(100) orthorhombic TaInO4 surface (space group #65), 6.8 Å thick
functional: DFT-HSE06
calculated minimum direct energy gap: 3.181 eV

Pt2S3Se (space group P2/m), sheet, 2 layers
functional: HSE06+D3
calculated minimum direct energy gap: 1.898 eV

(100) tetragonal SnMgK2Te4 surface (space group #121), 4.3 Å thick
functional: DFT-HSE06
calculated minimum direct energy gap: 2.514 eV

(100) tetragonal UCs2O4 surface (space group #139), 10.9 Å thick
functional: HSEsol
calculated minimum direct energy gap: 3.096 eV